DFT results

Nb 3d in cubic Sr4Nb3VO12 (Im-3m, no. 229) (reference: niobium, in space group 229) was studied in r2SCAN meta-GGA, where its binding energy from the Fermi level equals 205.08 eV, its binding energy shift equals 2.78 eV, its initial state part of the shift equals 3.17 eV and its screening part of the shift equals -0.40 eV.
V 2p in AlB2-type VB2 (reference: vanadium, in space group 229) was studied in r2SCAN meta-GGA, where its binding energy from the Fermi level equals 513.28 eV, its binding energy shift equals 1.18 eV, its initial state part of the shift equals 1.26 eV and its screening part of the shift equals -0.07 eV.
Ir 4f in A15 Ti3Ir (reference: iridium, in space group 225) was studied in r2SCAN meta-GGA, where its binding energy from the Fermi level equals 60.14 eV, its binding energy shift equals -0.66 eV, its initial state part of the shift equals -0.87 eV and its screening part of the shift equals 0.21 eV.
Within HSE06 hybrid DFT, the La 3d5/2 core level of La3TiSb5 (P63/mcm) is found to have a binding energy from the Fermi level of 826.75 eV.
Within r2SCAN meta-GGA, the Sr 3d core level of SrAl2Ge2 (P-3m1) (reference: strontium, in space group 225) is found to have a binding energy from the Fermi level of 133.52 eV, a binding energy shift of -0.68 eV, an initial state part of the shift of -1.12 eV and a screening part of the shift of 0.44 eV.
Within HSE06 hybrid DFT, Ni 2p3/2 in monoclinic Y4Mg3Ni2 (P2/m, no. 10) is found to have a binding energy from the Fermi level of 850.38 eV.
Within r2SCAN meta-GGA, the Al 2p core level of Ti2AlN (P63/mmc) (reference: aluminium, in space group 225) is found to have a binding energy from the Fermi level of 71.98 eV, a binding energy shift of -0.72 eV, an initial state part of the shift of -0.94 eV and a screening part of the shift of 0.22 eV.
Within r2SCAN meta-GGA, As 3d in tetragonal TaAs (I41md, no. 109) (reference: arsenic, in space group 166) is found to have a binding energy from the Fermi level of 40.82 eV, a binding energy shift of -0.88 eV, an initial state part of the shift of -0.95 eV and a screening part of the shift of 0.07 eV.
Within r2SCAN meta-GGA, Te 3d in trigonal SbTe (P-3m1, no. 164) (reference: NiTe2, in space group 164) is found to have a binding energy from the Fermi level of 572.89 eV, a binding energy shift of 0.27 eV, an initial state part of the shift of -0.02 eV and a screening part of the shift of 0.29 eV.
Ni 2p3/2 in cubic Co3NiSi8 (Pm-3m, no. 221) was studied in HSE06 hybrid DFT, where its binding energy from the Fermi level equals 851.89 eV.
C 1s in Mo2GaC MAX phase (reference: graphite, in space group 194) was studied in r2SCAN meta-GGA, where its binding energy from the Fermi level equals 283.72 eV, its binding energy shift equals -0.68 eV, its initial state part of the shift equals 0.50 eV and its screening part of the shift equals -1.18 eV.
Within r2SCAN+U, the V 2p3/2 core level of cubic SrVO3 (Pm-3m) is found to have a binding energy from the Fermi level of 515.06 eV.
The Si 2p core level of YRh2Si2 (I4/mmm) (reference: silicon, in space group 227) was studied in r2SCAN meta-GGA, where its binding energy from the Fermi level equals 98.91 eV, its binding energy shift equals 0.12 eV, its initial state part of the shift equals 0.38 eV and its screening part of the shift equals -0.26 eV.
Within r2SCAN meta-GGA, Ni 2p in orthorhombic NiPt3 (Cmmm, no. 65) (reference: NiAl, in space group 221) is found to have a binding energy from the Fermi level of 851.55 eV, a binding energy shift of -1.25 eV, an initial state part of the shift of 0.08 eV and a screening part of the shift of -1.32 eV.
Within r2SCAN meta-GGA, Ta 4f in tetragonal ScTa2Al4 (I4/mmm, no. 139) (reference: tantalum, in space group 229) is found to have a binding energy from the Fermi level of 22.03 eV, a binding energy shift of 0.43 eV, an initial state part of the shift of 0.35 eV and a screening part of the shift of 0.08 eV.
Y 3d in tetragonal Y11Al2Ge8 (I4/mmm, no. 139) (reference: yttrium, in space group 194) was studied in r2SCAN meta-GGA, where its binding energy from the Fermi level equals 156.03 eV, its binding energy shift equals 0.23 eV, its initial state part of the shift equals 0.02 eV and its screening part of the shift equals 0.21 eV.